Task: estimate the r2SCAN+rVV10 result for an antiparallel bilayer of CdCl2 sliding from AbC AcB to AbC BaC stacking (sites lettered from the bottom, anions in capitals) (remark: not checked against measurements).
Answer: shear domain wall energy (Frenkel-Kontorova model) 0.409 eV/nm, tensile domain wall energy γDW from the Frenkel-Kontorova model 0.702 eV/nm and tensile soliton width (Frenkel-Kontorova model) 4.78 nm